Calculated properties

We ran r2SCAN+rVV10//rev-vdW-DF2 on the surface reaction between MoO₂Br₂* and AlH₂* giving AlH₂Br* and MoO₂Br* on molybdenum (110) (remark: the same calculation in rev-vdW-DF2 missed its lab check; only an estimate, as no saddle converged) and found that its activation energy relative to the separately adsorbed reactants is 0.86 eV.
When the reaction CH2CC* + O* → CHCC* + OH* on Ru(10-11) is calculated with rev-vdW-DF2 (remark: this method missed its lab check), the activation energy relative to the separately adsorbed reactants is 1.70 eV.